Hg₃STe₂ (space group #156); GAM; ΔHf 0.02 eV per atom
HfZrMo2N4 (space group R3m); PET-OMat-S (machine-learned potential); ΔHf -0.98 eV per atom
AgLi₂IrH₆ (space group #164); SG4; ΔHf -0.25 eV per atom
ordered Sn₀.₅Ge₁.₅Pb₅ (space group #160); GGA-PBEsol; ΔHf 0.30 eV per atom
WIr₅ (space group #38); BLYP (remark: doubtful: it includes the strain energy of another functional's geometry); ΔHf -0.12 eV per atom
Mo₃Ag (space group #223); GGA-PBEsol; ΔHf 0.37 eV per atom
NaTi₂O₄ (space group #44); vdW-DF2; ΔHf -3.04 eV per atom
La₂MnIr₂ (space group #12); PET-OMat-S (machine-learned potential); ΔHf -0.51 eV per atom
MgSnSe₂ (space group #129); PET-OMAD-S (machine-learned potential); ΔHf -0.81 eV per atom
Ba₂AgNiSb₂ (space group #187); MACE-MPA-0 (machine-learned potential); ΔHf -0.67 eV per atom
Ti₂Ir (space group #140); PET-OMAD-S (machine-learned potential); ΔHf -0.56 eV per atom
InBNSb (space group #156); GGA-PBEsol; ΔHf 0.34 eV per atom